First-principles data

α-PbO2-type SnO2(010), film 11.7 angstroms in thickness / PBE / average nearest-neighbor distance: 2.031 Å / z_max − z_min of the slab's atomic positions: 10.51 Å / minimum atomic pair distance r_min: 1.997 Å